Calculated properties

compound  symmetry  case  method  remark  result
W2NbMoGe2Si6  Pm  -  PBE  doubtful: it includes the strain energy of another functional's geometry  energy of mixing from WMoGeSi3 and WNbGeSi3 in the Pm structure 2.796 meV/atom
VNiSi  F-43m  -  WC  doubtful: it includes the strain energy of another functional's geometry  formation energy -0.34 eV/atom
LuAlTa2O8  Immm  -  PW91  doubtful: it includes the strain energy of another functional's geometry  formation energy -3.03 eV/atom
wurtzite AlN (10-10)  P6_3mc  16.3 Å film  optB86b-vdW  doubtful: it includes the strain energy of another functional's geometry  surface energy 2.52 J/m2
NaYbS2 (11-20)  R-3m  5.8 Å film  r2SCAN  4f levels left out  calculated smallest direct gap 2.186 eV
Ga2AlSb3  Imm2  (100) surface, 8.8 Å film  HSEsol  -  ionization potential 5.10 eV
Sr2ZrTiO6  I4/m  -  PBEsol  -  static dielectric constant 73.8
In3GaSe3S  P3m1  under +3% of biaxial strain in the (0001) plane (on the ordered crystal's own axes)  PBE+D3(BJ)  -  lattice constant a 4.036 Å; lattice constant c 16.09 Å
LaTeF (100)  P4/nmm  10.6 Å film  HSE06  -  ionization potential 4.63 eV
CoNiSi2 (001)  P2_1  13.4 Å film  PBE  -  surface energy 1.23 J/m2
MnCo2  P-3m1  (0001) surface, 6.0 Å film  PET-OMat-S (machine-learned potential)  -  surface energy 2.17 J/m2
PdNiSi2  Pmc2_1  -  PBEsol  -  formation energy -0.60 eV/atom
FeB4  Pnnm  -  r2SCAN  -  density of states within about 0.4 eV of the Fermi level 0.337 states/eV per atom
Na3VO4 (100)  I-42m  7.5 Å film  PBEsol  -  electron affinity 3.36 eV
HfTiSi2 (010)  Pmn2_1  6.6 Å film  PBEsol  -  density of states within about 0.2 eV of the Fermi level 0.517 states/eV per atom
Ta3Nb3As2P4  Cm  -  r2SCAN  doubtful: it includes the strain energy of another functional's geometry  energy of mixing from Nb3AsP2 and Ta3AsP2 in the Cm structure -2.297 meV/atom
tetragonal LaC2  I4/mmm  (001) surface, 9.8 Å film  PET-OMat-S (machine-learned potential)  -  surface energy 0.87 J/m2
HfZrO3Te  -  neutral Va_Zr in a sheet, 24-atom cell  PBEsol  doubtful  net spin moment of the cell 0.444 μB; largest spin moment on one atom 0.063 μB
CdZn2S2Se (100)  I-4m2  4.0 Å film  PBEsol+D3(BJ)  -  ionization potential 5.82 eV
HfTiCl8  P2  Nb substituting for Ti, 1 in 4  LDA  doubtful: it includes the strain energy of another functional's geometry  substitution energy 2.04 eV
Ca3BAsO3  P6_3/mmc  neutral Va_Ca (6-fold site), 48-atom cell  PBE  -  mean outward shift of the defect site's first shell of neighbours 0.127 Å; largest shift of a host atom 0.220 Å
HfMoCN  P3m1  (11-20) surface, 5.9 Å film  LDA  -  mean distance to the nearest neighbour 2.055 Å; distance between the film's outermost nuclei 4.560 Å; shortest distance between two atoms 1.970 Å
MgCrPCl  Pmm2  -  PBEsol  -  lattice constant a 3.749 Å; lattice constant b 4.441 Å; lattice constant c 5.306 Å; density 2.683 g/cm³; mean distance to the nearest neighbour 2.405 Å; mean distance from Cl to its 4 nearest neighbours 2.522 Å
hexagonal RhB  -  -  PET-OMat-S (machine-learned potential)  -  formation energy -0.37 eV/atom
TaSiAs (100)  P4/nmm  5.2 Å film  LDA  doubtful: it includes the strain energy of another functional's geometry  surface energy 2.41 J/m2
InGaNAs  -  (11-20) thin film, about 7 Å thick (on the ordered crystal's own axes)  HSEsol  -  calculated band gap 0.41 eV
Sn2Ge5Si  P3m1  P substituting for Ge (site 1 of 5), 20% P  SCAN  -  density of states within about 0.4 eV of the Fermi level 0.343 states/eV per atom
HfZrAs2Br2  P2/m  isolated sheet, 1 layer  LDA  -  work function 5.12 eV
KO4I  I41/a  S substituting for I, 1 in 4  HSE06@PBE  -  calculated widest gap near the Fermi level 2.470 eV; calculated gap between filled and empty levels 1.301 eV; net spin moment of the cell 1 μB; largest spin moment on one atom 0.154 μB
VSnS4  C2/m  sheet, 1 layer  PBE+D3(BJ)  -  density of states within about 0.2 eV of the Fermi level 0.444 states/eV per atom; spin polarisation near the Fermi level 70.66 %; largest spin moment on one atom 0.823 μB
β-GaS  P6_3/mmc  isolated sheet, 3 layers  GLLB-SC  -  hole mass (harmonic mean over directions) 4.635 m_e
LaYGeI2  R3m  isolated sheet, 1 layer  PBE  doubtful: it includes the strain energy of another functional's geometry  formation energy -1.34 eV/atom